Crystal	Space group	System	Theory	Depth of empty surface states below the conduction band minimum [eV]	Half the trace of the surface stress tensor (tensile positive) [N/m]
rhombohedral B4C	R-3m	(01-12) surface, ending in B over 2 B	r2SCAN meta-GGA	0.16	-3.3